Simulation summary

When NiAuIn (space group Imma) is calculated with PBEsol+DMFT, the highest long-lived on-site d-electron moment in the paramagnetic (PM) phase is 0.074 μB, the maximum short-time (τ = 0) d-shell moment is 0.980 μB and the mass enhancement m*/m is 1.304.